Computed values

SiH2(NEt2)2 adsorbed on TiN(111), with a full layer of O in the places of the next N, associative (non-dissociative) adsorption at 0.68 nm⁻² / vdW-DF2 (remark: an idealized termination; at best metastable, as a reacted form is lower in r2SCAN+rVV10; a bond of the surface opens) / min. d(N–Ti), adsorbate N to surface Ti 2.18 Å